Simulation summary

Formula; Symmetry; Case; Method; Remark; Result
otherwise hydrogen-covered germanium (110) face; -; band of the Ge-H stretch of GeH bonded to three Ge (2 modes per cell) at the reacting site after the step AsH3(g) → AsH2* + H* (at two bonded surface atoms (bare Ge and bare Ge)), 1.4 nm² cell; PBEsol; the product may have lower forms; intensity-weighted mean harmonic frequency 1981 cm⁻¹
α-quartz SiO2; P3221; C on Si's site next to F on O's site, charge +1, C1 symmetry, local vibrational mode: the 2nd highest of 4; PBEsol at r²SCAN's lattice; its lab check passed, but had no case like this; harmonic frequency ω 1492 cm⁻¹
Si(100)-(2×1) with coadsorbed NH2 and H (one pair per dimer, all NH2 along one edge of the dimer row); -; "band of the Si-N stretch of NH2 bonded to Si (mixed with the motion of the slab's own bonds; one mode per cell) at the reacting site before the step N-H* + SiMe3(NMe2) → N-SiMe3* + HNMe2, 1.2 nm² cell"; r²SCAN+rVV10; -; "harmonic frequency ω 803 cm⁻¹; ω_harm (D in place of H) 761 cm⁻¹"
wurtzite GaN; -; Li_Ga-Ca_Ga, charge -2, Cs symmetry, local vibrational mode: the highest of 5 found about its light atoms, mainly a stretch of N-Li, in a phonon gap; PBEsol at r²SCAN's lattice; "its lab check passed, but had no case like this; the defect has a further local mode, which wasn't calculated; further local modes may be missing"; harmonic frequency ω 470 cm⁻¹
β-Si3N4(0001) with 6.0 NH2 and 6.0 NH per nm²; -; "band of the N-H stretch of hydrogen-bonded NH bonded to two Si (the higher in wavenumber of 2 such; one mode per cell) at the reacting site after the step N-H* + SiH2I2 → N-SiH2I* + HI, 1.5 nm² cell"; rev-vdW-DF2; "such values missed their lab check in r2SCAN+rVV10; the product may have lower forms"; harmonic frequency ω 3176 cm⁻¹
monoclinic ZrO2; P21/c; Mg on Zr's site next to interstitial H, charge -1, C1 symmetry, local vibrational mode: the 2nd highest of 2, a bend or wag of H across its bond to O; r2SCAN; -; "harmonic frequency ω 1122 cm⁻¹; ω_harm (defect H → D) 815 cm⁻¹"
hydroxylated monoclinic HfO2(-111), with 2.3 terminal OH and 2.3 bridging OH per nm²; -; band of the O-H stretch of hydrogen-bonded OH bonded to two Hf (one mode per cell) at the reacting site after the step O-H* + SiMe3Cl → O-SiMe3* + HCl, 1.3 nm² cell; PBEsol; "such values missed their lab check in r2SCAN+rVV10; the product may have lower forms"; harmonic frequency ω 3181 cm⁻¹
hydroxylated α-Al2O3(0001), with 15.3 bridging OH per nm²; -; "band of the Al-O stretch of OH bonded to two Al and Hf (mixed with the motion of the slab's own bonds; Hf-O stretch of OH bonded to Hf; one mode per cell) at the reacting site after the step O-HfCl3* + H2O → O-HfCl2(OH)* + HCl (earlier: HfCl4 binds at O-H and loses Cl as HCl), 1.4 nm² cell"; rev-vdW-DF2; "such values missed their lab check in r2SCAN+rVV10; the product may have lower forms; less sure, as it couples to atoms that were held"; harmonic frequency ω 636 cm⁻¹
monoclinic HfZrO4; Pc, #7; N_O-Ga_Hf, polar orthorhombic phase, Hf and Zr in alternate (001) planes, charge +2, at a 4-fold site of O, C1 symmetry, local vibrational mode: the only one; PBEsol at r²SCAN's lattice; its lab check passed, but had no case like this; harmonic frequency ω 940 cm⁻¹
wurtzite AlN; -; N_i-Hf_Al, charge -2, Cs symmetry, local vibrational mode: the 2nd highest of 3, mostly of atoms other than the defect's N; r2SCAN; -; "harmonic frequency ω 1041 cm⁻¹; harmonic vibrational frequency (72-site supercell, single k-point) 1030 cm⁻¹; ν̃_harm (¹⁴N → ¹⁵N at the defect's N) 1038 cm⁻¹; harmonic vibrational wavenumber after ¹⁴N → ¹⁵N isotopic substitution of one N atom 2.31 Å from the defect's N 1014 cm⁻¹"